Formula; Symmetry; Functional; Remark; Highest zone-center phonon [cm⁻¹]
Li4BN2(N3); Cmmm; HSE06; without LO-TO splitting; 2179
BiScB2S6; R-3; r2SCAN+rVV10; without LO-TO splitting; 835
anti-Ruddlesden–Popper Ba4As2O; I4/mmm; r2SCAN+rVV10; without LO-TO splitting; 258
PtZrSe4; P2/c; r2SCAN+rVV10; without LO-TO splitting; 255
In2TiO5 (indium titanate); Imm2; r²SCAN; without LO-TO splitting; 790
9R-barium metagermanate; -; r²SCAN; without LO-TO splitting; 718
K2Ti2O5 (potassium dititanate); C2/m; HSE06; without LO-TO splitting; 931
RbLaO2; R-3m; HSE06; without LO-TO splitting; 423